First-principles data

We ran PBEsol on the band of the antisymmetric C-H stretch of CH3 bonded to N (2 modes per cell) at the reacting site after the step SiMe3(NMe2) → SiMe3* + NMe2* on adsorbate-free Mo(110) (A_cell = 1.1 nm²) (remark: not checked against measurements; the product may have lower forms) and found that its integrated IR absorption intensity per cell, polarised along the surface normal is 2.3 km/mol. We ran LAK on r2SCAN geometries on an In atom (bonded to 4 O and 1 H; to 4 O without the defect; 1.76 Å from the defect) at interstitial H (charge -1; as H on metal; nearest metals Zn at 1.7 Å, In at 1.8 Å, Zn at 2.8 Å, Ga at 3.1 Å and In at 3.2 Å) in amorphous indium gallium zinc oxide with an atomic ratio of In:Ga:Zn = 3:1:1 (remark: such values missed their lab check, which had only other elements; a learned potential made the glass; usually not the lowest form at this charge) and found that its ¹¹⁵In quadrupolar coupling constant C_Q is -376 MHz. We ran HSE06 on r2SCAN geometries on an O atom (bonded to 1 Ga and 2 Zn; 3.58 Å from the defect) at an O vacancy (charge 0; the missing O was bonded to 4 Zn; nearest metals Zn at 1.5 Å, Zn at 1.6 Å, Zn at 1.9 Å, Zn at 2.2 Å and Zn at 3.1 Å) in a-GaZnO (Ga:Zn = 1:2) (remark: such values missed their lab check; a learned potential made the glass) and found that its ¹⁷O quadrupole coupling constant (C_Q) is 5.24 MHz. When the reaction Sc(acac)3* → Sc(acac)2* + acac* on Al/Sc-terminated Al3Sc(111) precovered with 2.5 CH3CH(CH2)CH3 per nm² (2.03 nm² cell, acac: acetylacetonate) is calculated with RPBE//rev-vdW-DF2 (remark: the layer rearranges into a higher form than its reference, and a lower one may exist; no saddle, and the path may rise further), the maximum energy along the proposed reaction path, relative to the gas-phase reactant is 4.53 eV. We ran DLPNO-CCSD(T)/CBS//B3LYP-D4 plus ωB97M-V/SMD solvation with no outer waters on the formation of [In(C₅H₈NO₂)(H₂O)₄]²⁺ and 2 H₂O from [In(H₂O)₆]³⁺ and C₅H₈NO₂⁻ in aqueous solution (ligand, in any protonation state: L-prolinate) (remark: the same calculation in ωB97M-V/SMD missed its lab check; the method's mean absolute error on like measurements is 9.5 log units) and found that its log10 of the association constant at 25 °C is 21.0. We ran RPBE + defect scattering theory on the N–vacancy complex (Nᵢ–V_Zr) in tetragonal Al₃Zr in I4/mmm (D0_23 structure) (remark: not checked against measurements; another form has nearly the same energy) and found that its orientationally averaged specific residual resistivity (dilute limit) is 45.3 μΩ cm per at.%. We ran r²SCAN on Pb_Ge at the 30° Shockley partial in cubic Ge in Fd3̄m (Burgers vector 1/6⟨112⟩, line along ⟨110⟩, glide plane (111), core structure: glide set, with its core atoms paired along the line, one defect per 16.1 Å of line) (remark: this method missed its lab check in Si) and found that its Eb to the dislocation (q = 0, Eb > 0 attractive) is 0.34 eV. We ran ωB97M-V//ωB97X-D3(BJ) on the gas-phase dissociation SbMe2(NEt2) → SbMe(NEt2) + CH3 (remark: not checked against measurements) and found that its bond cleavage energy at 0 K is 2.44 eV. When gaseous P(NH2)3 (name: triaminophosphine) is calculated with binary-encounter-Bethe (BEB) theory on G0W0 levels//ωB97X-D3(BJ) (remark: not checked against measurements), the total electron-impact ionization cross section Q_ion(10 eV) is 0.340 Å², the total electron-impact ionization cross section Q_ion(12 eV) is 1.08 Å², the total electron-impact ionization cross section Q_ion(15 eV) is 2.48 Å², the total electron-impact ionization cross section Q_ion(20 eV) is 4.96 Å², the total electron-impact ionization cross section Q_ion(30 eV) is 8.62 Å² and the total electron-impact ionization cross section Q_ion(50 eV) is 11.6 Å². When the aqueous cleavage of the Ti-N bond of Ti(OH)3-NHTi(OH)3 (a cluster model of the oxidised surface of a nitride of Ti) by HF2⁻ with NH4⁺ (extra explicit H2O: 3, etchant: 1 mol/L, preassociated, pathway: metal binds incoming ligand first) is calculated with LC-ωPBE-D3(BJ)/SMD//B3LYP-D4 (remark: this method missed its lab check; rough, as its top isn't a saddle; the metal has fewer neighbors than in many solids, so may react far more easily than its film; the metal may hold too few waters; ωB97M-V's barriers on metals are below measured ones; forms with a further bridge, which can be much lower, were left out), the free energy of activation ΔG_act (25 °C, max. rise from reactants or any prior minimum) is 29.0 kJ/mol and the log₁₀(k_TST/s⁻¹) per bond (25 °C, [preassociated etchant] = 1 M) is 7.7. When the recoil ejection of H from the surface of monoclinic HfO₂(001) after hydroxylation, with 7.6 bridging OH per nm² (H knocked outward at 0° to the surface normal, no atom higher, 1 H-O bond to the substrate, 1.06 nm² supercell at 0 K) is calculated with r2SCAN+rVV10 on r2SCAN geometries (remark: not checked against measurements), the unrelaxed removal energy of neutral H (all atoms fixed) is 5.15 eV. We ran HSE06 on substitutional C on the Si site near the interface of nitrided SiO₂ on 4H-SiC(112̄0) (0.9 Å into the 4H-SiC from interface 1, at a site bonded to 1 C + 2 N + 1 O) (remark: one site in one model) and found that its integrated spin density in charge state +1 is 1 μB, its nearest-neighbor distance of the C atom, to O, charge state +1 is 1.329 Å, its intrinsic atomic orbital charge, C atom, q = +1 is 0.56 e and its max. Hirshfeld spin per atom (C, q = +1) is 0.56 μB.